Simulation summary

Compound & Symmetry & System & Theory & IP [eV] \\
\hline
CoO$_{4}$Sb (1 1 0) & Imma & d$_{slab}$ = 8.4 Å & vdW-DF & 6.02 \\